Hf₄GaSnC₂ (P-6m2, no. 187), spin-orbit: if heavy by Ziman's formula (on r2SCAN's electron-phonon coupling, with PBEsol's spin-orbit correction) → temperature coefficient of the phonon-limited resistivity at 300 K (r2SCAN, with any spin-orbit correction) 0.374 % per K
Hf₃GeN (Cmcm, no. 63), spin-orbit: if heavy by Ziman's formula (on r2SCAN's electron-phonon coupling, with PBEsol's spin-orbit correction) → temperature coefficient of the phonon-limited resistivity at 300 K (r2SCAN, with any spin-orbit correction) 0.383 % per K
Y2BiS (R-3m), spin-orbit: if heavy by Ziman's formula (on r2SCAN's electron-phonon coupling, with PBEsol's spin-orbit correction) → temperature coefficient of the phonon-limited resistivity at 300 K (r2SCAN, with any spin-orbit correction) 0.353 % per K
HfPd4Al (I4/mmm), spin-orbit: if heavy by Ziman's formula (on r2SCAN's electron-phonon coupling, with PBEsol's spin-orbit correction) → temperature coefficient of the phonon-limited resistivity at 300 K (r2SCAN, with any spin-orbit correction) 0.361 % per K
YTh₃C₂As₂ (R3m, no. 160) by Ziman's formula (on r2SCAN's electron-phonon coupling, with PBEsol's spin-orbit correction) → temperature coefficient of the phonon-limited resistivity at 300 K (r2SCAN, with any spin-orbit correction) 0.380 % per K
Ta₃Re (Immm, no. 71), spin-orbit: if heavy by Ziman's formula (on r2SCAN's electron-phonon coupling, with PBEsol's spin-orbit correction) → temperature coefficient of the phonon-limited resistivity at 300 K (r2SCAN, with any spin-orbit correction) 0.360 % per K
HfTiAlN (P63mc), spin-orbit: if heavy by Ziman's formula (on r2SCAN's electron-phonon coupling, with PBEsol's spin-orbit correction) → temperature coefficient of the phonon-limited resistivity at 300 K (r2SCAN, with any spin-orbit correction) 0.423 % per K
MgNi₂Sn (Fm-3m, no. 225), spin-orbit: if heavy by Ziman's formula (on r2SCAN's electron-phonon coupling, with PBEsol's spin-orbit correction) → temperature coefficient of the phonon-limited resistivity at 300 K (r2SCAN, with any spin-orbit correction) 0.352 % per K
LuTh₂H₆ (I4/mmm, no. 139), spin-orbit: if heavy by Ziman's formula (on r2SCAN's electron-phonon coupling, with PBEsol's spin-orbit correction) → temperature coefficient of the phonon-limited resistivity at 300 K (r2SCAN, with any spin-orbit correction) 0.416 % per K
WRu7 (P-6m2) by Ziman's formula (on r2SCAN's electron-phonon coupling, with PBEsol's spin-orbit correction) → temperature coefficient of the phonon-limited resistivity at 300 K (r2SCAN, with any spin-orbit correction) 0.380 % per K
Sc4Rh3Ir (I4/mmm) by Ziman's formula (on r2SCAN's electron-phonon coupling, with PBEsol's spin-orbit correction) → temperature coefficient of the phonon-limited resistivity at 300 K (r2SCAN, with any spin-orbit correction) 0.374 % per K
LiCu2Sn (Pmmn) by Ziman's formula (on r2SCAN's electron-phonon coupling, with PBEsol's spin-orbit correction) → temperature coefficient of the phonon-limited resistivity at 300 K (r2SCAN, with any spin-orbit correction) 0.353 % per K
Hf3TlN (Cmcm), spin-orbit: if heavy by Ziman's formula (on r2SCAN's electron-phonon coupling, with PBEsol's spin-orbit correction) → temperature coefficient of the phonon-limited resistivity at 300 K (r2SCAN, with any spin-orbit correction) 0.364 % per K
Zr₄Mo₃Re₃Tc₂ (R-3m, no. 166) by Ziman's formula (on r2SCAN's electron-phonon coupling, with PBEsol's spin-orbit correction) → temperature coefficient of the phonon-limited resistivity at 300 K (r2SCAN, with any spin-orbit correction) 0.359 % per K
Zr₂TlC (zirconium thallium carbide) (R-3m, no. 166), spin-orbit: if heavy by Ziman's formula (on r2SCAN's electron-phonon coupling, with PBEsol's spin-orbit correction) → temperature coefficient of the phonon-limited resistivity at 300 K (r2SCAN, with any spin-orbit correction) 0.392 % per K
Pt₅Te₆ (R-3m, no. 166), spin-orbit: if heavy by Ziman's formula (on r2SCAN's electron-phonon coupling, with PBEsol's spin-orbit correction) → temperature coefficient of the phonon-limited resistivity at 300 K (r2SCAN, with any spin-orbit correction) 0.347 % per K
Hf3BeBN2 (R3m), spin-orbit: if heavy by Ziman's formula (on r2SCAN's electron-phonon coupling, with PBEsol's spin-orbit correction) → temperature coefficient of the phonon-limited resistivity at 300 K (r2SCAN, with any spin-orbit correction) 0.447 % per K
ScGeTe (P4/nmm), spin-orbit: if heavy by Ziman's formula (on r2SCAN's electron-phonon coupling, with PBEsol's spin-orbit correction) → temperature coefficient of the phonon-limited resistivity at 300 K (r2SCAN, with any spin-orbit correction) 0.354 % per K
Hf2CN (I41/amd), spin-orbit: if heavy by Ziman's formula (on r2SCAN's electron-phonon coupling, with PBEsol's spin-orbit correction) → temperature coefficient of the phonon-limited resistivity at 300 K (r2SCAN, with any spin-orbit correction) 0.461 % per K